At the r2SCAN+D3(BJ)+SOC level, La₄SiGe₃ (Cm) shows a DOS near EF (about ±0.2 eV) of 0.799 states/eV per atom. At the DFT-LDA level, Ta₂NbRu₃ intermetallic (P4/mmm) (pressure: 20 GPa) shows a DOS near EF (about ±0.2 eV) of 0.779 states/eV per atom.